Relaxed structures from a DFT study of Sn on In's site at the In core of the 30° Shockley partial in InP (F-43m)

They can include metastable forms and reference structures, such as a clean host or a free molecule. Learned potentials proposed many of the starting structures, and made any amorphous part.

The defect in the dipole's cell (In287P288Sn), relaxed in r2SCAN:
576
Lattice="22.3452 -20.4671 0.9988 21.172 20.4671 -0.9253 0 0 16.707" pbc="T T T"
P 13.006 9.791 -0.405
In 27.544 7.222 -0.252
P 27.514 9.776 -0.254
In 15.433 10.634 -0.276
In 29.908 10.642 -0.337
P 15.465 13.2 -0.251
P 17.895 6.388 -0.227
P 25.141 6.374 -0.195
In 20.313 7.227 -0.191
P 20.285 9.782 -0.205
In 22.697 10.628 -0.2
P 22.7 13.184 -0.159
In 17.891 14.042 -0.171
In 25.105 14.035 -0.194
In 25.213 3.821 -0.134
P 17.963 16.602 -0.074
P 25.131 16.59 -0.109
In 20.389 17.469 -0.053
In 15.858 0.442 0.036
In 22.938 0.414 0.024
P 13.521 -0.481 0.143
In 27.998 -2.981 0.238
In 13.549 -3.035 0.296
P 30.53 -7.226 0.392
P 32.983 -3.741 0.375
In 11.178 -6.567 0.488
In 32.95 -6.328 0.486
P 11.227 -4.052 0.498
P 8.739 -7.285 0.624
In 6.348 -3.007 0.744
In 35.422 -2.93 0.856
P 6.392 -0.444 0.878
In 4.059 0.469 0.999
P 42.948 -0.438 1.101
In 40.554 0.425 1.168
P 4.406 3.003 1.25
P 35.619 -0.398 1.299
In 6.86 3.832 1.309
P 6.922 6.39 1.422
In 35.928 3.9 1.532
P 9.974 -0.639 1.64
P 35.972 6.445 1.565
In 9.361 7.206 1.618
P 11.892 2.922 1.72
P 33.528 3.122 1.701
In 31.15 7.278 1.7
P 31.135 9.823 1.729
In 11.795 10.671 1.665
In 14.302 3.825 1.845
P 14.244 6.383 1.764
P 28.764 6.386 1.826
P 16.653 9.789 1.823
In 26.311 10.627 1.842
In 28.82 3.829 1.895
P 21.525 6.377 1.904
In 16.667 7.23 1.851
In 23.934 7.224 1.895
P 23.904 9.779 1.885
In 19.073 10.633 1.881
P 19.091 13.192 1.921
P 26.306 13.182 1.879
In 21.506 14.045 1.938
P 31.272 -0.456 1.98
P 19.184 2.975 1.954
P 26.427 2.968 1.955
In 21.595 3.822 1.969
P 21.565 16.603 2.032
In 23.977 17.469 2.005
P 24.182 -0.442 2.105
In 12.245 0.411 2.146
In 19.347 0.426 2.135
In 26.581 0.415 2.066
P 16.948 -0.428 2.186
P 19.527 -17.483 2.304
In 21.937 -16.618 2.254
P 22.006 -14.061 2.338
In 24.423 -13.211 2.344
In 21.997 -6.392 2.34
P 21.93 -3.837 2.263
In 17.102 -2.98 2.3
In 24.342 -2.993 2.27
In 33.512 0.658 2.347
In 17.205 -13.187 2.403
P 24.445 -10.651 2.374
P 17.204 -10.635 2.43
In 19.613 -9.791 2.378
In 26.867 -9.809 2.418
P 19.585 -7.236 2.359
P 26.856 -7.248 2.386
P 14.71 -3.849 2.41
P 29.232 -3.84 2.357
In 31.65 -2.959 2.396
In 14.754 -6.404 2.45
In 29.278 -6.4 2.461
In 9.964 -3.102 2.483
P 31.727 -10.684 2.561
In 12.376 -9.819 2.569
P 12.358 -7.271 2.612
P 34.164 -7.218 2.601
In 7.534 -6.437 2.721
In 36.598 -6.402 2.83
P 7.561 -3.887 2.782
In 7.824 0.429 2.809
P 36.66 -3.84 2.925
In 39.107 -3.009 3.023
P 2.967 -0.438 3.105
P 39.368 -0.459 3.245
In 0.578 0.435 3.164
In 36.983 0.377 3.368
P 8.134 2.929 3.38
P 37.099 2.961 3.578
In 10.592 3.724 3.749
P 10.584 6.31 3.728
In 34.775 7.276 3.67
In 32.377 3.989 3.813
P 32.347 6.514 3.797
In 13 7.212 3.835
P 13.006 9.787 3.772
In 29.928 10.652 3.831
In 27.556 7.238 3.917
P 27.526 9.791 3.92
In 15.431 10.635 3.903
P 15.456 13.201 3.93
P 15.526 2.97 3.971
P 30.036 2.967 3.964
In 17.952 3.818 4.027
In 25.216 3.822 4.037
P 17.887 6.376 3.951
P 25.153 6.378 3.978
In 20.306 7.223 3.987
P 20.286 9.781 3.97
In 22.7 10.633 3.976
P 22.715 13.193 4.015
In 17.882 14.04 4.013
In 25.124 14.051 3.981
In 30.118 0.388 4.105
P 22.817 2.969 4.063
P 17.944 16.599 4.117
P 25.19 16.613 4.064
In 20.366 17.463 4.131
P 27.732 -0.454 4.194
P 20.587 -0.437 4.207
In 15.66 0.425 4.237
In 22.98 0.419 4.187
P 23.128 -17.475 4.34
In 25.551 -16.613 4.344
In 20.721 -2.989 4.346
In 18.32 -16.625 4.401
P 25.628 -14.056 4.436
In 20.8 -13.207 4.433
P 23.208 -7.243 4.437
P 18.32 -3.84 4.381
P 25.563 -3.848 4.377
In 27.98 -2.997 4.419
P 13.222 -0.437 4.37
P 18.391 -14.064 4.477
In 28.055 -13.211 4.502
P 20.813 -10.648 4.465
P 28.091 -10.647 4.518
In 16.004 -9.796 4.529
In 23.229 -9.801 4.458
P 15.977 -7.246 4.521
In 18.38 -6.393 4.451
In 25.627 -6.404 4.463
P 32.99 -3.731 4.542
In 13.477 -2.986 4.477
P 13.604 -10.652 4.626
In 30.519 -9.799 4.63
P 30.533 -7.224 4.568
In 11.115 -6.359 4.673
In 32.951 -6.318 4.659
P 11.06 -3.769 4.692
P 8.735 -7.262 4.798
In 6.434 -2.999 4.912
In 35.454 -2.974 5.023
P 6.734 -0.44 5.002
In 4.289 0.427 5.14
In 33.591 0.654 5.142
P 42.878 -0.444 5.298
In 40.492 0.429 5.379
P 4.443 2.982 5.415
P 35.832 -0.472 5.496
In 6.884 3.815 5.465
P 6.933 6.379 5.585
In 35.954 3.903 5.679
P 35.981 6.448 5.744
In 9.365 7.204 5.786
In 11.794 10.671 5.839
P 11.841 2.885 5.926
P 33.568 3.104 5.869
P 14.23 6.36 5.945
In 31.139 7.298 5.902
P 31.13 9.839 5.915
In 14.272 3.794 6.035
In 28.811 3.834 6.028
P 28.758 6.391 6.001
In 16.656 7.216 6.027
P 16.649 9.779 5.998
In 26.31 10.621 6.016
P 19.191 2.975 6.127
P 26.419 2.969 6.131
In 21.601 3.821 6.143
P 21.527 6.376 6.078
In 23.937 7.221 6.066
P 23.903 9.776 6.06
In 19.071 10.625 6.056
P 19.096 13.185 6.093
P 26.3 13.174 6.061
In 21.51 14.043 6.109
P 31.467 -0.384 6.182
P 21.575 16.602 6.197
In 23.985 17.477 6.162
P 16.97 -0.436 6.282
P 24.152 -0.446 6.302
In 19.363 0.425 6.268
In 26.539 0.416 6.269
In 21.924 -16.615 6.433
P 21.925 -3.839 6.45
P 19.512 -17.48 6.48
P 22.001 -14.057 6.516
In 24.416 -13.2 6.522
P 24.446 -10.642 6.55
P 19.583 -7.236 6.545
In 21.994 -6.394 6.522
P 14.711 -3.857 6.537
P 29.256 -3.819 6.528
In 17.102 -2.987 6.456
In 24.336 -2.997 6.451
In 17.212 -13.185 6.577
P 17.205 -10.633 6.614
In 19.614 -9.79 6.559
In 26.869 -9.8 6.597
P 26.865 -7.238 6.562
In 14.759 -6.41 6.607
In 29.288 -6.383 6.635
In 31.675 -2.912 6.563
In 12.1 0.4 6.566
P 31.728 -10.686 6.736
In 12.376 -9.821 6.705
P 12.361 -7.274 6.702
P 34.161 -7.219 6.776
In 7.529 -6.453 6.907
In 9.927 -3.1 6.92
In 36.595 -6.407 7.018
P 7.529 -3.907 7.001
P 36.647 -3.846 7.128
In 39.088 -2.997 7.211
P 3.001 -0.427 7.195
In 7.68 0.447 7.234
In 0.606 0.436 7.285
P 39.304 -0.443 7.472
In 36.92 0.46 7.605
P 8.089 2.966 7.582
P 9.931 -0.629 7.747
P 37.102 3.011 7.762
In 34.764 7.289 7.84
In 10.561 3.744 7.943
In 32.357 3.91 7.947
P 10.575 6.324 7.908
P 13.006 9.79 7.947
P 32.356 6.458 7.966
In 12.996 7.215 8.011
In 29.908 10.643 8.015
P 15.556 2.975 8.144
P 29.998 3.004 8.131
P 17.895 6.388 8.126
In 27.545 7.222 8.096
P 20.285 9.782 8.148
P 27.514 9.776 8.098
In 15.434 10.63 8.08
P 15.467 13.194 8.107
In 30.167 0.458 8.2
P 22.811 2.967 8.244
In 17.968 3.836 8.198
In 25.213 3.82 8.215
P 25.142 6.374 8.158
In 20.313 7.226 8.161
In 22.698 10.628 8.152
P 22.701 13.184 8.193
In 17.893 14.039 8.184
In 25.106 14.035 8.158
P 25.131 16.59 8.244
P 27.785 -0.438 8.345
P 17.967 16.599 8.28
In 20.392 17.468 8.302
P 20.536 -0.433 8.393
In 15.859 0.441 8.389
In 22.938 0.414 8.375
P 23.137 -17.475 8.505
In 25.561 -16.615 8.503
In 20.702 -2.984 8.525
P 13.521 -0.481 8.496
In 18.337 -16.615 8.585
P 25.631 -14.058 8.602
In 20.804 -13.203 8.613
P 20.82 -10.646 8.642
In 23.234 -9.798 8.638
P 23.216 -7.241 8.614
In 18.365 -6.388 8.63
In 25.633 -6.398 8.638
P 18.296 -3.832 8.561
P 25.574 -3.84 8.552
In 13.549 -3.034 8.65
In 27.991 -2.985 8.583
P 18.395 -14.057 8.656
In 28.061 -13.223 8.669
P 28.091 -10.657 8.692
In 15.988 -9.791 8.706
P 15.957 -7.237 8.702
P 30.527 -7.23 8.744
P 32.97 -3.745 8.718
P 13.576 -10.626 8.803
In 30.517 -9.806 8.805
In 11.178 -6.566 8.842
In 32.947 -6.331 8.836
P 11.227 -4.051 8.852
P 8.739 -7.285 8.977
In 6.349 -3.007 9.096
In 35.408 -2.954 9.202
P 6.393 -0.444 9.231
In 4.06 0.469 9.353
P 42.955 -0.44 9.463
In 40.563 0.426 9.53
P 4.406 3.003 9.603
P 35.63 -0.41 9.655
In 6.86 3.832 9.663
P 6.922 6.39 9.776
In 35.948 3.902 9.868
P 35.973 6.446 9.913
P 9.975 -0.638 9.993
In 9.361 7.205 9.972
In 11.796 10.668 10.018
P 11.892 2.922 10.073
P 33.531 3.153 10.053
P 14.244 6.383 10.117
In 31.143 7.29 10.057
P 31.132 9.832 10.088
In 14.302 3.825 10.199
In 28.813 3.837 10.233
P 28.76 6.392 10.182
In 16.668 7.228 10.205
In 23.933 7.224 10.246
P 16.654 9.787 10.178
P 23.904 9.78 10.238
In 19.075 10.631 10.235
In 26.311 10.628 10.194
P 26.306 13.183 10.232
P 31.257 -0.461 10.337
P 19.183 2.975 10.308
P 26.423 2.971 10.31
In 21.594 3.822 10.321
P 21.524 6.377 10.257
P 19.094 13.19 10.275
In 21.509 14.043 10.292
In 26.569 0.418 10.42
P 21.568 16.601 10.386
In 23.98 17.468 10.358
P 16.947 -0.428 10.539
P 24.174 -0.442 10.463
In 12.245 0.411 10.499
In 19.346 0.427 10.488
In 33.488 0.672 10.512
In 21.941 -16.618 10.608
P 21.929 -3.837 10.618
In 24.341 -2.994 10.624
P 19.532 -17.483 10.655
P 22.006 -14.06 10.692
In 24.424 -13.21 10.697
P 24.445 -10.651 10.727
In 19.613 -9.791 10.731
P 19.585 -7.237 10.713
P 26.856 -7.247 10.739
In 21.997 -6.392 10.694
P 29.228 -3.839 10.708
In 17.102 -2.98 10.654
In 31.647 -2.972 10.743
In 17.208 -13.186 10.752
P 17.204 -10.635 10.782
In 26.867 -9.808 10.771
In 14.754 -6.403 10.804
In 29.278 -6.401 10.812
P 14.71 -3.848 10.764
In 9.964 -3.102 10.836
P 31.727 -10.684 10.915
In 12.376 -9.816 10.923
P 12.358 -7.269 10.966
P 34.165 -7.219 10.951
In 7.534 -6.436 11.074
P 7.561 -3.886 11.135
In 36.599 -6.403 11.184
In 7.825 0.429 11.162
P 36.659 -3.835 11.276
In 39.112 -3.017 11.375
P 2.972 -0.439 11.46
In 0.586 0.436 11.521
P 39.361 -0.463 11.606
In 36.988 0.39 11.716
P 8.134 2.929 11.734
P 37.109 2.965 11.922
In 34.779 7.276 12.018
In 10.593 3.724 12.102
P 10.585 6.31 12.082
P 13.007 9.788 12.126
In 32.356 4.003 12.156
P 32.348 6.521 12.154
In 13.001 7.212 12.188
In 29.925 10.658 12.188
P 15.526 2.97 12.325
P 30.025 2.98 12.315
P 17.887 6.375 12.305
P 25.149 6.381 12.332
In 20.306 7.222 12.34
In 27.55 7.242 12.271
P 20.287 9.78 12.324
P 27.524 9.795 12.274
In 15.431 10.636 12.257
In 22.7 10.633 12.33
P 15.457 13.202 12.284
In 25.125 14.051 12.335
In 30.094 0.409 12.444
P 22.813 2.97 12.417
In 17.952 3.817 12.381
In 25.211 3.826 12.39
P 22.716 13.192 12.369
In 17.885 14.038 12.366
P 25.192 16.612 12.419
In 22.974 0.419 12.543
P 17.947 16.598 12.47
In 20.369 17.462 12.483
P 27.726 -0.454 12.55
P 20.582 -0.438 12.562
In 15.659 0.425 12.59
P 23.131 -17.473 12.695
In 25.553 -16.611 12.698
P 18.319 -3.841 12.735
P 25.565 -3.846 12.732
In 20.72 -2.989 12.701
P 13.221 -0.436 12.724
In 18.336 -16.62 12.753
P 18.39 -14.061 12.829
P 25.629 -14.054 12.79
In 20.802 -13.205 12.786
P 20.814 -10.647 12.818
In 23.23 -9.799 12.812
P 23.209 -7.242 12.791
In 18.379 -6.394 12.805
In 25.629 -6.403 12.817
In 13.477 -2.986 12.831
In 27.983 -2.999 12.773
In 28.055 -13.209 12.856
P 28.091 -10.645 12.871
In 16.005 -9.797 12.882
P 15.977 -7.247 12.875
P 30.532 -7.222 12.921
P 32.986 -3.738 12.89
P 13.603 -10.653 12.979
In 30.519 -9.799 12.984
In 11.115 -6.358 13.028
In 32.954 -6.331 13.012
P 11.059 -3.768 13.046
P 8.734 -7.258 13.154
In 6.435 -2.999 13.265
In 35.44 -2.986 13.37
P 6.737 -0.44 13.356
Sn 33.564 0.676 13.406
In 4.293 0.428 13.495
P 42.878 -0.444 13.651
In 40.495 0.434 13.734
P 4.445 2.983 13.769
In 6.885 3.816 13.819
P 35.783 -0.445 13.852
P 6.934 6.38 13.939
In 35.982 3.897 14.027
P 35.972 6.439 14.096
In 9.366 7.206 14.14
P 33.573 3.089 14.207
In 11.796 10.671 14.194
P 11.841 2.885 14.28
P 14.23 6.36 14.299
In 31.134 7.301 14.26
P 31.129 9.84 14.269
In 14.272 3.794 14.389
In 28.799 3.843 14.385
P 21.526 6.376 14.433
P 28.754 6.396 14.355
In 16.656 7.217 14.381
In 23.935 7.222 14.421
P 16.65 9.779 14.351
P 23.902 9.777 14.415
In 19.072 10.625 14.41
In 26.309 10.622 14.372
P 19.096 13.185 14.448
P 26.299 13.175 14.415
P 31.487 -0.372 14.508
P 19.19 2.975 14.481
P 26.413 2.971 14.483
In 21.599 3.822 14.498
In 21.511 14.043 14.463
In 23.986 17.477 14.516
P 16.968 -0.437 14.636
In 19.361 0.425 14.623
In 26.534 0.419 14.627
P 21.575 16.602 14.551
P 24.15 -0.446 14.655
P 19.515 -17.477 14.836
In 21.928 -16.612 14.788
P 21.926 -3.84 14.804
In 17.101 -2.988 14.81
In 24.337 -2.996 14.807
P 22.002 -14.054 14.87
In 17.209 -13.19 14.932
In 24.419 -13.196 14.876
P 24.449 -10.638 14.903
In 19.612 -9.793 14.913
P 19.582 -7.238 14.898
P 26.873 -7.229 14.916
In 21.994 -6.395 14.876
P 14.71 -3.858 14.89
P 29.271 -3.8 14.884
In 31.703 -2.928 14.929
In 12.1 0.401 14.92
P 17.202 -10.638 14.967
In 26.873 -9.793 14.951
In 14.759 -6.411 14.961
In 29.298 -6.373 14.991
P 31.729 -10.684 15.089
In 12.376 -9.822 15.059
P 12.36 -7.276 15.055
P 34.163 -7.217 15.131
In 7.528 -6.451 15.263
In 9.927 -3.1 15.274
In 36.595 -6.398 15.367
P 7.529 -3.906 15.356
P 36.644 -3.83 15.476
P 3.002 -0.427 15.548
In 39.09 -2.995 15.562
In 0.608 0.437 15.637
In 7.681 0.447 15.589
P 39.282 -0.437 15.809
P 8.09 2.966 15.936
In 36.903 0.478 15.991
P 9.931 -0.629 16.102
P 37.099 3.024 16.125
In 34.765 7.283 16.201
In 10.562 3.744 16.297
In 32.355 3.888 16.332
P 10.575 6.324 16.261
P 32.361 6.439 16.306
In 12.996 7.216 16.365
P 15.556 2.975 16.498
P 29.99 3.005 16.479
In 30.189 0.468 16.582
P 22.811 2.967 16.598
In 17.967 3.836 16.553
P 20.536 -0.433 16.747
P 27.801 -0.435 16.687
P 23.138 -17.475 16.86
In 18.339 -16.61 16.943
In 25.562 -16.614 16.857
P 18.295 -3.833 16.914
P 25.58 -3.836 16.905
In 20.701 -2.985 16.878
P 18.394 -14.054 17.011
P 25.632 -14.056 16.955
In 20.804 -13.201 16.967
In 28.062 -13.222 17.022
P 28.092 -10.655 17.045
P 20.82 -10.644 16.996
In 23.235 -9.796 16.991
P 23.218 -7.239 16.967
In 18.364 -6.389 16.983
In 25.636 -6.395 16.992
In 15.987 -9.794 17.061
P 15.956 -7.239 17.055
P 13.576 -10.631 17.155
In 30.518 -9.803 17.158
